At the GGA-PBEsol level, the (001) face of CdSn4Te5 (I4/mmm) (15.5 Å film) shows a N(E) within ~0.2 eV of E_F of 0.134 states/eV per atom. According to r²SCAN, La2RhSn4 (Amm2) has a N(E) within ~0.2 eV of E_F of 0.502 states/eV per atom. According to r²SCAN+SOC, the (100) surface of BaIrPtGa2 (P4/nmm) (4.4 Å film) has a N(E) within ~0.2 eV of E_F of 0.622 states/eV per atom. According to r²SCAN, IrPt (R-3m) has a N(E) within ~0.2 eV of E_F of 1.217 states/eV per atom and a Fermi velocity averaged over the Fermi surface of 4.681 10⁵ m/s. According to r²SCAN+rVV10, the (10-10) face of IrRh2NiAl4 (R-3m) (4.8 Å film) has a N(E) within ~0.2 eV of E_F of 0.474 states/eV per atom. According to HSE12s, the (110) surface of Y3ZnGa2 (P4/mmm) (7.4 Å film) (remark: doubtful: the cell's symmetry or starting geometry may have kept it from a lower structure) has a N(E) within ~0.2 eV of E_F of 0.678 states/eV per atom. At the rev-vdW-DF2 level, Ti2Pt (I4/mmm) shows a N(E) within ~0.2 eV of E_F of 0.606 states/eV per atom and a Fermi velocity averaged over the Fermi surface of 4.629 10⁵ m/s. According to r²SCAN, a (111)-oriented slab of TiRh3 (about 13 Å thick) has a N(E) within ~0.2 eV of E_F of 0.945 states/eV per atom. According to r²SCAN, the (100) surface of U2Ru2Sn (P4/mbm) (7.5 Å film) has a N(E) within ~0.2 eV of E_F of 1.611 states/eV per atom. According to GGA-PBEsol, the (11-20) face of Ir2BiO6 (P-31m) (7.9 Å film) (remark: not the ground state) has a N(E) within ~0.2 eV of E_F of 0.714 states/eV per atom, a spin polarisation near the Fermi level of 4.13 % and a maximum spin magnetic moment on a single atom of 0.164 Bohr magnetons. According to r²SCAN, the (110) face of NiAlGe (F-43m) (3.9 Å film) has a N(E) within ~0.2 eV of E_F of 0.429 states/eV per atom. At the GGA-PBEsol level, a (11-20) film of Mo2C (about 10 Å thick) shows a N(E) within ~0.2 eV of E_F of 0.854 states/eV per atom. At the GGA-PBEsol level, U2PtC2 (I4/mmm) shows a N(E) within ~0.2 eV of E_F of 1.762 states/eV per atom, a spin polarisation near the Fermi level of 65.92 % and a maximum spin magnetic moment on a single atom of 0.879 Bohr magnetons. At the r²SCAN+D3(BJ)-ATM level, the (0001) face of Sc3Zr (P6_3/mmc) (10.1 Å film) shows a N(E) within ~0.2 eV of E_F of 1.963 states/eV per atom. At the GGA-PBEsol level, the (010) face of Zr3MoC2N2 (Cm) (6.4 Å film) shows a N(E) within ~0.2 eV of E_F of 0.400 states/eV per atom. According to HISS, the (110) face of IrPt8 (I4/mmm) (5.9 Å film) has a N(E) within ~0.2 eV of E_F of 0.713 states/eV per atom.